Simulation summary

HSE06 (partly with r2SCAN force constants) + T-matrix and Boltzmann transport predicts that Mo on In's site in zinc-blende InP (F-43m) (charge +1, 2 unpaired electrons, no free-carrier scattering, 1e20 defects/cm³) (remark: the same calculation in r2SCAN missed its lab check on dopants that give free carriers; the defect's scattering is probably a little low; leaves out scattering by the defect's spin or reorientation) has an avg. phonon-defect relaxation rate 1/τ_def (f = 0.5 THz) of 0.012 ns⁻¹, an avg. phonon-defect relaxation rate 1/τ_def (f = 1 THz) of 0.37 ns⁻¹, an avg. phonon-defect relaxation rate 1/τ_def (f = 1.5 THz) of 4.2 ns⁻¹, an avg. phonon-defect relaxation rate 1/τ_def (f = 2 THz) of 22 ns⁻¹ and an avg. phonon-defect relaxation rate 1/τ_def (f = 3 THz) of 36 ns⁻¹.

PBEsol (partly with r2SCAN force constants) + T-matrix and Boltzmann transport gives a Gd(Si) center in 4H-CSi (P63mc) (4H polytype, quasi-cubic (k) Si site, charge -1, no free-carrier scattering, 1e20 defects/cm³) (remark: the same calculation in r2SCAN missed its lab check on dopants that give free carriers; the defect's scattering is probably a little low; from a small supercell, whose images affect the defect strongly) an avg. phonon-defect relaxation rate 1/τ_def (f = 2 THz) of 11 ns⁻¹, an avg. phonon-defect relaxation rate 1/τ_def (f = 3 THz) of 1100 ns⁻¹, an avg. phonon-defect relaxation rate 1/τ_def (f = 4 THz) of 92 ns⁻¹, an avg. phonon-defect relaxation rate 1/τ_def (f = 6 THz) of 62 ns⁻¹, an avg. phonon-defect relaxation rate 1/τ_def (f = 8 THz) of 94 ns⁻¹ and an avg. phonon-defect relaxation rate 1/τ_def (f = 12 THz) of 91 ns⁻¹.

HSE06 (partly with r2SCAN force constants) + T-matrix and Boltzmann transport gives a Zn(Ga) center in cubic GaSb (charge -1, no free-carrier scattering, 1e20 defects/cm³) (remark: the same calculation in r2SCAN missed its lab check on dopants that give free carriers; the defect's scattering is probably a little low) an avg. phonon-defect relaxation rate 1/τ_def (f = 0.5 THz) of 0.0095 ns⁻¹, an avg. phonon-defect relaxation rate 1/τ_def (f = 1 THz) of 0.21 ns⁻¹, an avg. phonon-defect relaxation rate 1/τ_def (f = 1.5 THz) of 3.9 ns⁻¹, an avg. phonon-defect relaxation rate 1/τ_def (f = 2 THz) of 11 ns⁻¹ and an avg. phonon-defect relaxation rate 1/τ_def (f = 3 THz) of 1.6 ns⁻¹.

r2SCAN + T-matrix and Boltzmann transport gives F on O's site in rutile GeO2 (P42/mnm) (charge +1, no free-carrier scattering, 1e20 defects/cm³) (remark: this method missed its lab check on dopants that give free carriers; the defect's scattering is probably a little low) an avg. phonon-defect relaxation rate 1/τ_def (f = 1.5 THz) of 0.098 ns⁻¹, an avg. phonon-defect relaxation rate 1/τ_def (f = 2 THz) of 0.34 ns⁻¹, an avg. phonon-defect relaxation rate 1/τ_def (f = 3 THz) of 2.3 ns⁻¹, an avg. phonon-defect relaxation rate 1/τ_def (f = 4 THz) of 11 ns⁻¹, an avg. phonon-defect relaxation rate 1/τ_def (f = 6 THz) of 24 ns⁻¹ and an avg. phonon-defect relaxation rate 1/τ_def (f = 8 THz) of 47 ns⁻¹.

r2SCAN + T-matrix and Boltzmann transport gives a F(O) center in beta-Ga2O3 (C2/m) (threefold (two octahedral Ga neighbors) O site, charge +1, no free-carrier scattering, 1e20 defects/cm³) (remark: this method missed its lab check on dopants that give free carriers; the defect's scattering is probably a little low; the longest shear waves are probably too slow) an avg. phonon-defect relaxation rate 1/τ_def (f = 1 THz) of 0.074 ns⁻¹.

HSE06 (partly with r2SCAN force constants) + T-matrix and Boltzmann transport gives O on C's site in C (Fd-3m) (charge +2, no free-carrier scattering, 1e20 defects/cm³) (remark: the same calculation in r2SCAN missed its lab check on dopants that give free carriers; from a small supercell, whose images affect the defect strongly) an avg. phonon-defect relaxation rate 1/τ_def (f = 4 THz) of 0.93 ns⁻¹, an avg. phonon-defect relaxation rate 1/τ_def (f = 6 THz) of 7.8 ns⁻¹, an avg. phonon-defect relaxation rate 1/τ_def (f = 8 THz) of 81 ns⁻¹, an avg. phonon-defect relaxation rate 1/τ_def (f = 12 THz) of 100 ns⁻¹, an avg. phonon-defect relaxation rate 1/τ_def (f = 16 THz) of 62 ns⁻¹ and an avg. phonon-defect relaxation rate 1/τ_def (f = 24 THz) of 76 ns⁻¹.

PBEsol (partly with r2SCAN force constants) + T-matrix and Boltzmann transport gives a La(Al) center in corundum (Al2O3) (neutral, La relaxed off the site, 1e20 defects/cm³) (remark: the same calculation in r2SCAN missed its lab check) an avg. phonon-defect relaxation rate 1/τ_def (f = 2 THz) of 3.2 ns⁻¹, an avg. phonon-defect relaxation rate 1/τ_def (f = 3 THz) of 73 ns⁻¹, an avg. phonon-defect relaxation rate 1/τ_def (f = 4 THz) of 350 ns⁻¹, an avg. phonon-defect relaxation rate 1/τ_def (f = 6 THz) of 120 ns⁻¹, an avg. phonon-defect relaxation rate 1/τ_def (f = 8 THz) of 150 ns⁻¹ and an avg. phonon-defect relaxation rate 1/τ_def (f = 12 THz) of 220 ns⁻¹.

r2SCAN + T-matrix and Boltzmann transport predicts that a Mg(i) center in β-N4Si3 (charge +2, no free-carrier scattering, 1e20 defects/cm³) (remark: this method missed its lab check on dopants that give free carriers; the defect's scattering is probably a little low; this method makes the pure crystal's conductivity far too high; rough, as an atom is too loosely held to be harmonic) has an avg. phonon-defect relaxation rate 1/τ_def (f = 2 THz) of 0.60 ns⁻¹, an avg. phonon-defect relaxation rate 1/τ_def (f = 3 THz) of 30 ns⁻¹, an avg. phonon-defect relaxation rate 1/τ_def (f = 4 THz) of 6.4 ns⁻¹, an avg. phonon-defect relaxation rate 1/τ_def (f = 6 THz) of 35 ns⁻¹, an avg. phonon-defect relaxation rate 1/τ_def (f = 8 THz) of 66 ns⁻¹ and an avg. phonon-defect relaxation rate 1/τ_def (f = 12 THz) of 36 ns⁻¹.

r2SCAN + T-matrix and Boltzmann transport gives Sb on Zn's site in wurtzite ZnO (P63mc) (charge +1, no free-carrier scattering, 1e20 defects/cm³) (remark: this method missed its lab check on dopants that give free carriers; the defect's scattering is probably a little low; the longest shear waves are probably too slow) an avg. phonon-defect relaxation rate 1/τ_def (f = 0.5 THz) of 0.64 ns⁻¹ and an avg. phonon-defect relaxation rate 1/τ_def (f = 1 THz) of 16 ns⁻¹.

r2SCAN + T-matrix and Boltzmann transport gives a C(As) center in zinc-blende AlAs (F-43m) (charge -1, no free-carrier scattering, 1e20 defects/cm³) (remark: this method missed its lab check on dopants that give free carriers; the defect's scattering is probably a little low) an avg. phonon-defect relaxation rate 1/τ_def (f = 0.5 THz) of 0.014 ns⁻¹, an avg. phonon-defect relaxation rate 1/τ_def (f = 1 THz) of 0.27 ns⁻¹, an avg. phonon-defect relaxation rate 1/τ_def (f = 1.5 THz) of 1.7 ns⁻¹, an avg. phonon-defect relaxation rate 1/τ_def (f = 2 THz) of 6.7 ns⁻¹, an avg. phonon-defect relaxation rate 1/τ_def (f = 3 THz) of 51 ns⁻¹ and an avg. phonon-defect relaxation rate 1/τ_def (f = 4 THz) of 110 ns⁻¹.

PBEsol (partly with r2SCAN force constants) + T-matrix and Boltzmann transport predicts that a La(Hf) center in monoclinic HfO2 (P21/c) (charge -1, no free-carrier scattering, 1e20 defects/cm³) (remark: the same calculation in r2SCAN missed its lab check on dopants that give free carriers; the defect's scattering is probably a little low; the host's anharmonic force constants fit less well than usual) has an avg. phonon-defect relaxation rate 1/τ_def (f = 1.5 THz) of 4.4 ns⁻¹, an avg. phonon-defect relaxation rate 1/τ_def (f = 2 THz) of 17 ns⁻¹, an avg. phonon-defect relaxation rate 1/τ_def (f = 3 THz) of 45 ns⁻¹, an avg. phonon-defect relaxation rate 1/τ_def (f = 4 THz) of 56 ns⁻¹, an avg. phonon-defect relaxation rate 1/τ_def (f = 6 THz) of 67 ns⁻¹ and an avg. phonon-defect relaxation rate 1/τ_def (f = 8 THz) of 100 ns⁻¹.

HSE06 (partly with r2SCAN force constants) + T-matrix and Boltzmann transport gives a vacancy on Ga's site in zinc-blende GaP (F-43m) (charge -3, no free-carrier scattering, 1e20 defects/cm³) (remark: the same calculation in r2SCAN missed its lab check on dopants that give free carriers; the defect's scattering is probably a little low; the change in the bonds probably reaches beyond the atoms calculated; from a small supercell, whose images affect the defect strongly; a lower structure may have been missed; this charge state may not be the stable one) an avg. phonon-defect relaxation rate 1/τ_def (f = 0.5 THz) of 0.056 ns⁻¹, an avg. phonon-defect relaxation rate 1/τ_def (f = 1 THz) of 0.96 ns⁻¹, an avg. phonon-defect relaxation rate 1/τ_def (f = 1.5 THz) of 5.8 ns⁻¹, an avg. phonon-defect relaxation rate 1/τ_def (f = 2 THz) of 24 ns⁻¹ and an avg. phonon-defect relaxation rate 1/τ_def (f = 3 THz) of 75 ns⁻¹.

r2SCAN + T-matrix and Boltzmann transport gives a Ga(In) center in wurtzite InN (P63mc) (neutral, 1e20 defects/cm³) (remark: this method missed its lab check) an avg. phonon-defect relaxation rate 1/τ_def (f = 0.5 THz) of 0.0072 ns⁻¹, an avg. phonon-defect relaxation rate 1/τ_def (f = 1 THz) of 0.12 ns⁻¹, an avg. phonon-defect relaxation rate 1/τ_def (f = 1.5 THz) of 0.67 ns⁻¹, an avg. phonon-defect relaxation rate 1/τ_def (f = 2 THz) of 2.4 ns⁻¹, an avg. phonon-defect relaxation rate 1/τ_def (f = 3 THz) of 26 ns⁻¹ and an avg. phonon-defect relaxation rate 1/τ_def (f = 4 THz) of 48 ns⁻¹.

HSE06 (partly with r2SCAN force constants) + T-matrix and Boltzmann transport predicts that Ta on In's site in zinc-blende InAs (F-43m) (charge +2, no free-carrier scattering, 1e20 defects/cm³) (remark: the same calculation in r2SCAN missed its lab check on dopants that give free carriers; the defect's scattering is probably a little low; the change in the bonds probably reaches beyond the atoms calculated; from a small supercell, whose images affect the defect strongly) has an avg. phonon-defect relaxation rate 1/τ_def (f = 0.5 THz) of 0.16 ns⁻¹, an avg. phonon-defect relaxation rate 1/τ_def (f = 1 THz) of 6.3 ns⁻¹, an avg. phonon-defect relaxation rate 1/τ_def (f = 1.5 THz) of 46 ns⁻¹ and an avg. phonon-defect relaxation rate 1/τ_def (f = 2 THz) of 61 ns⁻¹.

HSE06 (partly with r2SCAN force constants) + T-matrix and Boltzmann transport gives an Al(i) center in zinc-blende AsGa (F-43m) (charge +3, no free-carrier scattering, 1e20 defects/cm³) (remark: the same calculation in r2SCAN missed its lab check on dopants that give free carriers; the defect's scattering is probably a little low) an avg. phonon-defect relaxation rate 1/τ_def (f = 0.5 THz) of 0.010 ns⁻¹, an avg. phonon-defect relaxation rate 1/τ_def (f = 1 THz) of 0.27 ns⁻¹, an avg. phonon-defect relaxation rate 1/τ_def (f = 1.5 THz) of 4.0 ns⁻¹, an avg. phonon-defect relaxation rate 1/τ_def (f = 2 THz) of 69 ns⁻¹, an avg. phonon-defect relaxation rate 1/τ_def (f = 3 THz) of 54 ns⁻¹ and an avg. phonon-defect relaxation rate 1/τ_def (f = 4 THz) of 230 ns⁻¹.

r2SCAN + T-matrix and Boltzmann transport gives silicon vacancies in zinc-blende GeSi (ordered model, charge +2, no free-carrier scattering, 1e20 defects/cm³) (remark: this method missed its lab check on dopants that give free carriers; the change in the bonds probably reaches beyond the atoms calculated; the real, disordered material conducts heat much less well; a lower structure may have been missed; this charge state may not be the stable one; rough, as an atom is too loosely held to be harmonic; sensitive to a small gap between the defect's levels) an avg. phonon-defect relaxation rate 1/τ_def (f = 0.5 THz) of 0.28 ns⁻¹, an avg. phonon-defect relaxation rate 1/τ_def (f = 1 THz) of 8.5 ns⁻¹, an avg. phonon-defect relaxation rate 1/τ_def (f = 1.5 THz) of 430 ns⁻¹, an avg. phonon-defect relaxation rate 1/τ_def (f = 2 THz) of 140 ns⁻¹, an avg. phonon-defect relaxation rate 1/τ_def (f = 3 THz) of 150 ns⁻¹ and an avg. phonon-defect relaxation rate 1/τ_def (f = 4 THz) of 130 ns⁻¹.